Simulation summary

PBEsol predicts that Al7PAs6 (R3m) (-1% biaxial strain in the (0001) plane) has a reciprocal of the direction-averaged inverse hole effective mass of 0.276 m_e, an energy difference ΔE with respect to the unstrained lattice of 2.376 meV atom⁻¹ and a mean in-plane stress σ_∥ (positive = tensile) of -1.667 GPa. LDA predicts that ordered ZnGa1.5Al0.5O4 (R-3m) (+3.6% shear deformation between [1-100] and [0001]) (remark: doubtful) has a reciprocal of the direction-averaged inverse hole effective mass of 1.900 m_e. LDA predicts that CH7N7O4 (Pc) (-3% biaxial strain in (001), no Poisson relaxation) (remark: doubtful) has a reciprocal of the direction-averaged inverse hole effective mass of 3.689 m_e. rev-vdW-DF2 predicts that BiN9 (R-3) has a reciprocal of the direction-averaged inverse hole effective mass of 2.880 m_e. LDA gives AuS2Br (C222_1) (remark: doubtful: it relaxed to a cell whose proportions differ from the given one's by over 8%) a reciprocal of the direction-averaged inverse hole effective mass of 1.030 m_e. rVV10 gives C5H8NO3PSe (P2_1/c) (remark: doubtful) a reciprocal of the direction-averaged inverse hole effective mass of 6.133 m_e. rev-vdW-DF2 gives PF4 (P1) (using the AsF4 cell parameters) (remark: doubtful) a reciprocal of the direction-averaged inverse hole effective mass of 5.793 m_e. LDA predicts that B2Se3 (P3_121) has a reciprocal of the direction-averaged inverse hole effective mass of 1.208 m_e. HSE06 gives Cs8SeSTe2 (P2/m) (on the lattice of Rb8SeSTe2) (remark: doubtful) a reciprocal of the direction-averaged inverse hole effective mass of 1.799 m_e. r²SCAN+rVV10 gives C18H10S4 (P-1) (P = 4 GPa) a reciprocal of the direction-averaged inverse hole effective mass of 0.801 m_e. vdW-DF-C09 predicts that InCuTiCl6 (P312) (remark: doubtful: the gap is so narrow that the bands may be inverted) has a reciprocal of the direction-averaged inverse hole effective mass of 0.794 m_e. GLLB-SC gives Ba2BiTaO6 (C2/m) (remark: doubtful) a reciprocal of the direction-averaged inverse hole effective mass of 0.465 m_e.